DFT results

r²SCAN+rVV10 predicts that GaN(0001) with a mixed termination of 75% Ga–NH$_2$ and 25% Ga–NH$_3$, after F replaces 2.9 × 10¹⁴ NH$_2$ per cm² (A = 1.05 nm² per surface cell) (remark: from a provisional projection; the polar slab has an unscreened field) has a mean ICOHP of the intact back bonds to N before the modification (surface Ga bonded to 1 F of the added atoms) of -5.63 eV and a mean ICOHP of the intact back bonds to N after the modification (surface Ga bonded to 1 F of the added atoms) of -5.90 eV.